Computed values

At the RPBE level, a (10$\bar{1}$0) slab of Ca$_2$Rh$_{12}$Sb$_7$ (P$\bar{6}$) (remark: on the Rh2Sb side of (10−10), next to Rh) shows a RPBE activation energy for H$_2$* dissociation of 0.10 eV, an E$_{TS}$ for H$_2$ dissociation in RPBE of -0.32 eV and a DFT-RPBE energy of side-by-side H$_2$ dissociation products of -0.69 eV.